With RPBE, we obtain for Sc diffusion in bulk Rh (remark: the same calculation in r2SCAN missed its lab check) an energy of the substitutional Sc above the most stable state of Sc there of 0.00 eV and an energy of the pair of substitutional Sc and a vacancy on Rh sites above the most stable state of Sc there of 1.59 eV.